| compound | symmetry | case | functional | remark | result |
|---|---|---|---|---|---|
| AlGa3N2AsSb | Pmm2 | - | PET-MAD-S 1.6 (machine-learned potential) | - | formation energy from the elements -0.17 eV per atom |
| 3R-NbSe2 | R3m | -1.5% uniaxial strain along [11-20], other dimensions held | GFN1-xTB (tight binding) | doubtful: it relaxed to a cell whose proportions differ from the given one's by over 8% | density of electronic states g(E) within roughly 0.2 eV on either side of the Fermi level 1.462 states/eV per atom; average vF 1.288 10⁵ m/s; strain energy 0.709 meV per atom; uniaxial stress σ (positive in tension) -1.129 GPa |
| yttrium indium nitride Y2InN | P63/mmc | - | PET-OMat-S (machine-learned potential) | - | min. optical phonon freq. at Γ (imag. as negative) 47.84 1/cm |
| intermetallic TaNbCu3Al3 | P4mm | -1.5% biaxial strain in the (001) plane | PET-OMAD-S (machine-learned potential) | - | min. optical phonon freq. at Γ (imag. as negative) 99.07 1/cm |
| intermetallic ZrAuInSn | Pmmm | - | MS1 | - | density of electronic states g(E) within roughly 0.2 eV on either side of the Fermi level 0.372 states/eV per atom; average vF 6.403 10⁵ m/s |
| intermetallic ZrAuZn2 | Fm-3m | on the lattice of TiAuZn2 | DFT-PBEsol | - | λep 0.605; electronic mean free path ℓ at 300 K 4.934 nm |
| rubidium iridium sulfide RbIrS2 | R-3m | - | DFT (r2SCAN) | - | min. optical phonon freq. at Γ (imag. as negative) 78.07 1/cm; mean high-frequency relative permittivity 7.873; zero-frequency electronic refractive index (directional average) 2.806 |
| Zr2Nb2CN3 | Cmmm | - | DFT (r2SCAN) | - | density of electronic states g(E) within roughly 0.2 eV on either side of the Fermi level 0.322 states/eV per atom |
| iron tantalum oxide FeTaO4 | I-4m2 | - | r²SCAN0 | - | total magnetic moment per atom 0.00 Bohr magnetons per atom |
| Cd5OSe4 | I-4m2 | - | PET-OMAD-S (machine-learned potential) | - | min. optical phonon freq. at Γ (imag. as negative) 27.15 1/cm; average lattice thermal conductivity at 300 K 2.345 W/(m K); phonon thermal conductivity perpendicular to the c-axis at 300 K 2.833 W/(m K); Tr(κL)/3 at 300 K with zero isotopic mass variance 2.371 W/(m K) |
| Si2ClF5 | I4mm | - | SevenNet-0 (machine-learned potential) | doubtful: it relaxed to a cell whose proportions differ from the given one's by over 8% | min. optical phonon freq. at Γ (imag. as negative) -117.3 1/cm |
| Li2TeI3Br3 | Cm | - | MACE-MPA-0+D3(BJ) (machine-learned potential) | - | incompressibility 13 GPa |
| Ga3AlPBi3 | Amm2 | - | DFT (LDA) | without LO-TO splitting | highest optical phonon frequency at Γ 325 1/cm |
| anatase-type TaNO | - | -0.75% biaxial strain in the (001) plane | PET-OMAD-S (machine-learned potential) | - | strain energy 1.538 meV per atom; mean in-plane normal stress in the tension-positive convention -2.527 GPa |
| InGa3AsBi3 | Amm2 | - | GAM | - | min. optical phonon freq. at Γ (imag. as negative) 29.18 1/cm |
| strontium calcium oxide Sr2CaO3 | P-3m1 | +1% biaxial strain in the (0001) plane | DFT-PBEsol | - | min. optical phonon freq. at Γ (imag. as negative) 97.72 1/cm; average lattice thermal conductivity at 300 K 6.032 W/(m K); phonon thermal conductivity perpendicular to the c-axis at 300 K 6.053 W/(m K); c-axis lattice thermal conductivity at 300 K 5.990 W/(m K); Tr(κL)/3 at 300 K with zero isotopic mass variance 6.050 W/(m K) |
| zinc gallium tin arsenide ZnGa2SnAs4 | I-42m | on the lattice of CdGa2SnAs4 | DFT (r2SCAN) | - | average nearest-neighbor distance 2.525 Å; average of the 4 shortest interatomic distances from the Zn site 2.502 Å |
| Ti2Pt2NiCuAl2 | P-4m2 | -1% uniaxial strain along [001] | HSEsol | - | computed bandgap energy 0.00 eV |
| Ca2Cd3Se4Te | Cm | +0.75% uniaxial strain along [100] | DFT-PBEsol | - | min. optical phonon freq. at Γ (imag. as negative) 30.82 1/cm |
| ordered TaCuSiAs0.5P0.5 | P4mm | - | HISS+SOC | - | computed bandgap energy 0.00 eV |
| indium antimonide InSb2 | P-3m1 | - | DFT-PBEsol | - | basal-plane ρλ 8.888 10⁻¹⁶ Ω m²; ρλ along the c-axis 8.082 10⁻¹⁶ Ω m² |
| RuAsSe | P21/c | on the lattice of FeAsSe | DFT (r2SCAN) | - | min. optical phonon freq. at Γ (imag. as negative) 126.0 1/cm |
| magnesium bismuth oxide Mg4Bi2O | I4/mmm | - | TPSS | - | computed bandgap energy 0.00 eV |
| Sr2Sb2O5 | C2/m | - | DFT-PBEsol | - | min. optical phonon freq. at Γ (imag. as negative) 37.49 1/cm; mean high-frequency relative permittivity 5.094; zero-frequency electronic refractive index (directional average) 2.257 |